Calculated properties

reaction [In(H₂O)₆]³⁺ + CHN₄⁻ ⇌ [In(CHN₄)(H₂O)₅]²⁺ + H₂O in aqueous solution, ligand, in any protonation state: tetrazolate | ωB97M-V/SMD//B3LYP-D4 with no outer waters (remark: this method missed its lab check; the method's mean absolute error on like measurements is 8.1 log units) | log10 of the stability constant at 25 °C: 8.8 | standard free energy of reaction (ΔG°_r, 25 °C): -50.2 kJ/mol
reaction [Cr(H₂O)₆]³⁺ + C₂H₃O₂⁻ ⇌ [Cr(C₂H₃O₂)(H₂O)₅]²⁺ + H₂O in aqueous solution, ligand, in any protonation state: acetate | ωB97M-V/SMD//B3LYP-D4 with 12 explicit outer waters (remark: this method missed its lab check; the method's mean absolute error on like measurements is 1.8 log units) | log10 of the stability constant at 25 °C: 5.5 | standard free energy of reaction (ΔG°_r, 25 °C): -31.2 kJ/mol
reaction of the [Cu(H₂O)₄]⁺ cation with the C₂H₂O₂S²⁻ dianion in water to produce [Cu(C₂H₂O₂S)(H₂O)₂]⁻ plus 2 H₂O, ligand, in any protonation state: thioglycolate | PBE0-D3(BJ)/SMD//B3LYP-D4 with no outer waters (remark: the same calculation in ωB97M-V/SMD missed its lab check; the method's mean absolute error on like measurements is 8.8 log units) | log10 of the stability constant at 25 °C: 23.7
the aqueous equilibrium [ScF3(H2O)3] + F⁻ ⇌ [ScF4(H2O)2]⁻ + H2O | r²SCAN-D4/SMD//B3LYP-D4 with 12 explicit outer waters (remark: the same calculation in ωB97M-V/SMD missed its lab check; the method's mean absolute error on like measurements is 1.9 log units) | log10 of the stability constant at 25 °C: 4.3
reaction [Ni(H₂O)₆]²⁺ + C₂H₂O₂S²⁻ ⇌ [Ni(C₂H₂O₂S)(H₂O)₄] + 2 H₂O in aqueous solution, ligand, in any protonation state: thioglycolate | ωB97M-V/SMD//B3LYP-D4 with no outer waters (remark: this method missed its lab check; the method's mean absolute error on like measurements is 8.1 log units) | log10 of the stability constant at 25 °C: 22.6 | standard free energy of reaction (ΔG°_r, 25 °C): -129.0 kJ/mol
the aqueous equilibrium [MnF4(H2O)2]⁻ + F⁻ ⇌ [MnF5]²⁻ + 2 H2O | LC-ωPBE-D3(BJ)/SMD//B3LYP-D4 with no outer waters (remark: the same calculation in ωB97M-V/SMD missed its lab check; the method's mean absolute error on like measurements is 8.8 log units) | log10 of the stability constant at 25 °C: 8.9
solution equilibrium [Sc(H₂O)₇]^3+ + H₂PO₄^- <=> [Sc(H₂PO₄)(H₂O)₅]^2+ + 2 H₂O with water as the solvent, ligand, in any protonation state: phosphate | ωB97M-V/SMD//B3LYP-D4 with 12 explicit outer waters plus a DLPNO-CCSD(T) correction found without them (remark: the same calculation in ωB97M-V/SMD missed its lab check; the method's mean absolute error on like measurements is 2.3 log units) | log10 of the stability constant at 25 °C: 4.5
reaction [Fe(H₂O)₆]²⁺ + C₃H₃N₂⁻ ⇌ [Fe(C₃H₄N₂)(OH)(H₂O)₄]⁺ + H₂O in aqueous solution, ligand, in any protonation state: imidazole | ωB97M-V/SMD//B3LYP-D4 with 12 explicit outer waters (remark: this method missed its lab check; the method's mean absolute error on like measurements is 1.8 log units) | log10 of the stability constant at 25 °C: 10.7 | standard free energy of reaction (ΔG°_r, 25 °C): -61.2 kJ/mol
reaction [Hg(H₂O)₆]²⁺ + C₂H₇NO ⇌ [Hg(C₂H₇NO)(H₂O)₃]²⁺ + 3 H₂O in aqueous solution, ligand, in any protonation state: ethanolamine | PBE0-D3(BJ)/SMD//B3LYP-D4 with 12 explicit outer waters (remark: the same calculation in ωB97M-V/SMD missed its lab check; the method's mean absolute error on like measurements is 2.2 log units) | log10 of the stability constant at 25 °C: 11.0
formation of [InCl₂(H₂O)₄]⁺ from [InCl(H₂O)₅]²⁺ and Cl⁻ in water with loss of H₂O | DLPNO-CCSD(T)/CBS//B3LYP-D4 plus ωB97M-V/SMD solvation with no outer waters (remark: the same calculation in ωB97M-V/SMD missed its lab check; the method's mean absolute error on like measurements is 9.5 log units) | log10 of the stability constant at 25 °C: 13.6
the aqueous equilibrium [Ag(H2O)4]⁺ + C3H3N2⁻ ⇌ [Ag(C3H4N2)(OH)] + 3 H2O, ligand, in any protonation state: pyrazole | ωB97M-V/SMD//B3LYP-D4 with 12 explicit outer waters (remark: this method missed its lab check; the method's mean absolute error on like measurements is 1.8 log units) | log10 of the stability constant at 25 °C: 6.0 | standard free energy of reaction (ΔG°_r, 25 °C): -34.2 kJ/mol
the aqueous equilibrium [Ru(H2O)6]³⁺ + C3H3N2⁻ ⇌ [Ru(C3H4N2)(OH)(H2O)4]²⁺ + H2O, ligand, in any protonation state: imidazole | ωB97M-V/SMD//B3LYP-D4 with 12 explicit outer waters (remark: this method missed its lab check; the method's mean absolute error on like measurements is 1.8 log units) | log10 of the stability constant at 25 °C: 26.4 | standard free energy of reaction (ΔG°_r, 25 °C): -150.9 kJ/mol
conversion of [Sn(H₂O)₅]²⁺ to [SnCl(H₂O)₃]⁺ in water by uptake of one Cl⁻ ion and loss of 2 H₂O | r²SCAN-D4/SMD//B3LYP-D4 with 12 explicit outer waters (remark: the same calculation in ωB97M-V/SMD missed its lab check; the method's mean absolute error on like measurements is 1.9 log units) | log10 of the stability constant at 25 °C: -1.9
the aqueous equilibrium [Mn(NH2OH)(H2O)5]²⁺ + NH2OH ⇌ [Mn(NH2OH)2(H2O)4]²⁺ + H2O, ligand, in any protonation state: hydroxylamine | PBE0-D3(BJ)/SMD//B3LYP-D4 with 12 explicit outer waters (remark: the same calculation in ωB97M-V/SMD missed its lab check; the method's mean absolute error on like measurements is 2.2 log units) | log10 of the stability constant at 25 °C: 0.4
the aqueous equilibrium [Ce(H2O)8]³⁺ + C2O4²⁻ ⇌ [Ce(C2O4)(H2O)6]⁺ + 2 H2O, ligand, in any protonation state: oxalate | ωB97M-V/SMD//B3LYP-D4 with 12 explicit outer waters (remark: this method missed its lab check; the method's mean absolute error on like measurements is 1.8 log units) | log10 of the stability constant at 25 °C: 6.3 | standard free energy of reaction (ΔG°_r, 25 °C): -36.1 kJ/mol
reaction [Ga(NH₃)₃(H₂O)₃]³⁺ + NH₃ ⇌ [Ga(NH₃)₄(H₂O)₂]³⁺ + H₂O in aqueous solution | ωB97M-V/SMD//B3LYP-D4 with no outer waters (remark: this method missed its lab check; the method's mean absolute error on like measurements is 8.1 log units) | log10 of the stability constant at 25 °C: 6.3 | standard free energy of reaction (ΔG°_r, 25 °C): -36.2 kJ/mol
[Ga(H₂O)₆]³⁺(aq) + C₂H₈N₂(aq) ⇌ [Ga(C₂H₈N₂)(H₂O)₄]³⁺(aq) + 2 H₂O, ligand, in any protonation state: ethylenediamine | ωB97M-V/SMD//B3LYP-D4 with 12 explicit outer waters (remark: this method missed its lab check; the method's mean absolute error on like measurements is 1.8 log units; a structure keeps a stray imaginary mode) | log10 of the stability constant at 25 °C: 13.1 | standard free energy of reaction (ΔG°_r, 25 °C): -74.6 kJ/mol
ligand substitution reaction of [Mg(H₂O)₆]²⁺ with C₆H₅O₇³⁻ that produces [Mg(C₆H₅O₇)(H₂O)₃]⁻ and 3 H₂O in aqueous medium, ligand, in any protonation state: citrate | r²SCAN-D4/SMD//B3LYP-D4 with 12 explicit outer waters (remark: the same calculation in ωB97M-V/SMD missed its lab check; the method's mean absolute error on like measurements is 1.9 log units) | log10 of the stability constant at 25 °C: 12.9
formation of [SnF₃(H₂O)₃]⁺ from [SnF₂(H₂O)₄]²⁺ and F⁻ in water with loss of H₂O | LC-ωPBE-D3(BJ)/SMD//B3LYP-D4 with no outer waters (remark: the same calculation in ωB97M-V/SMD missed its lab check; the method's mean absolute error on like measurements is 8.8 log units) | log10 of the stability constant at 25 °C: 27.1
C₆H₅N₃ binding to [Fe(H₂O)₆]²⁺ in water (giving [Fe(C₆H₅N₃)(H₂O)₅]²⁺ + H₂O), ligand, in any protonation state: benzotriazole | PBE0-D3(BJ)/SMD//B3LYP-D4 with no outer waters (remark: the same calculation in ωB97M-V/SMD missed its lab check; the method's mean absolute error on like measurements is 8.8 log units) | log10 of the stability constant at 25 °C: 0.6
[Ag(NH₃)(H₂O)]⁺(aq) + NH₃(aq) ⇌ [Ag(NH₃)₂]⁺(aq) + H₂O | r²SCAN-D4/SMD//B3LYP-D4 with 12 explicit outer waters (remark: the same calculation in ωB97M-V/SMD missed its lab check; the method's mean absolute error on like measurements is 1.9 log units) | log10 of the stability constant at 25 °C: 3.0
the aqueous equilibrium [Sc(H2O)7]³⁺ + Cl⁻ ⇌ [ScCl(H2O)7]²⁺ | r²SCAN-D4/SMD//B3LYP-D4 with no outer waters (remark: the same calculation in ωB97M-V/SMD missed its lab check; the method's mean absolute error on like measurements is 8.8 log units) | log10 of the stability constant at 25 °C: 7.6
Cu(C₃H₄N₂)(OH)(aq) + C₃H₃N₂⁻ = Cu(C₃H₃N₂)₂⁻ + H₂O, ligand, in any protonation state: imidazole | ωB97M-V/SMD//B3LYP-D4 with no outer waters (remark: this method missed its lab check; the method's mean absolute error on like measurements is 8.1 log units) | log10 of the stability constant at 25 °C: 7.3 | standard free energy of reaction (ΔG°_r, 25 °C): -41.8 kJ/mol
aqueous equilibrium [In(H2O)6]³⁺ + C6H4N3⁻ ⇌ [In(C6H4N3)(H2O)6]²⁺, ligand, in any protonation state: benzotriazole | ωB97M-V/SMD//B3LYP-D4 with no outer waters (remark: this method missed its lab check; the method's mean absolute error on like measurements is 8.1 log units) | log10 of the stability constant at 25 °C: 9.4 | standard free energy of reaction (ΔG°_r, 25 °C): -53.6 kJ/mol
reaction [Mo(H₂O)₆]³⁺ + NO₃⁻ ⇌ [Mo(NO₃)(H₂O)₅]²⁺ + H₂O in aqueous solution, ligand, in any protonation state: nitrate | ωB97M-V/SMD//B3LYP-D4 with no outer waters (remark: this method missed its lab check; the method's mean absolute error on like measurements is 8.1 log units) | log10 of the stability constant at 25 °C: 3.9 | standard free energy of reaction (ΔG°_r, 25 °C): -22.2 kJ/mol
reaction [Sr(H₂O)₉]²⁺ + NH₂OH ⇌ [Sr(NH₂OH)(H₂O)₇]²⁺ + 2 H₂O in aqueous solution, ligand, in any protonation state: hydroxylamine | PBE0-D3(BJ)/SMD//B3LYP-D4 with 12 explicit outer waters (remark: the same calculation in ωB97M-V/SMD missed its lab check; the method's mean absolute error on like measurements is 2.2 log units) | log10 of the stability constant at 25 °C: 3.3
aqueous equilibrium [VF6]⁻ + F⁻ ⇌ [VF7]²⁻ | ωB97M-V/SMD//B3LYP-D4 with no outer waters (remark: this method missed its lab check; the method's mean absolute error on like measurements is 8.1 log units) | log10 of the stability constant at 25 °C: -7.7 | standard free energy of reaction (ΔG°_r, 25 °C): 44.1 kJ/mol
displacement of one H₂O from aqueous [Co(H₂O)₆]³⁺ by SO₄²⁻ to form [Co(SO₄)(H₂O)₅]⁺, ligand, in any protonation state: sulfate | PBE0-D3(BJ)/SMD//B3LYP-D4 with 12 explicit outer waters (remark: the same calculation in ωB97M-V/SMD missed its lab check; the method's mean absolute error on like measurements is 2.2 log units) | log10 of the stability constant at 25 °C: 8.9
formation of [GaI(H₂O)₅]²⁺ from [Ga(H₂O)₆]³⁺ and I⁻ in aqueous solution with release of H₂O | DLPNO-CCSD(T)/CBS//B3LYP-D4 plus ωB97M-V/SMD solvation with no outer waters (remark: the same calculation in ωB97M-V/SMD missed its lab check; the method's mean absolute error on like measurements is 9.5 log units) | log10 of the stability constant at 25 °C: 6.2
reaction [Ga(H₂O)₆]³⁺ + C₂H₃N₃ ⇌ [Ga(C₂H₃N₃)(H₂O)₅]³⁺ + H₂O in aqueous solution, ligand, in any protonation state: 1,2,4-triazole | PBE0-D3(BJ)/SMD//B3LYP-D4 with 12 explicit outer waters (remark: the same calculation in ωB97M-V/SMD missed its lab check; the method's mean absolute error on like measurements is 2.2 log units) | log10 of the stability constant at 25 °C: 3.7
aqueous equilibrium [Y(H2O)8]³⁺ + C6H5O7³⁻ ⇌ [Y(C6H5O7)(H2O)5] + 3 H2O, ligand, in any protonation state: citrate | PBE0-D3(BJ)/SMD//B3LYP-D4 with 12 explicit outer waters (remark: the same calculation in ωB97M-V/SMD missed its lab check; the method's mean absolute error on like measurements is 2.2 log units) | log10 of the stability constant at 25 °C: 16.0
solution equilibrium [In(H₂O)₆]^3+ + C₆H₁₂NO₄^- <=> [In(C₆H₁₂NO₄)(H₂O)₃]^2+ + 3 H₂O with water as the solvent, ligand, in any protonation state: bicinate | r²SCAN-D4/SMD//B3LYP-D4 with no outer waters (remark: the same calculation in ωB97M-V/SMD missed its lab check; the method's mean absolute error on like measurements is 8.8 log units) | log10 of the stability constant at 25 °C: 21.7